Computed values

Calculations on BaCu4As2 [R-3m] (+1.6% biaxial strain in the (0001) plane) with HSE06 yield a density of states within about 0.2 eV of the Fermi level of 0.110 states/eV per atom.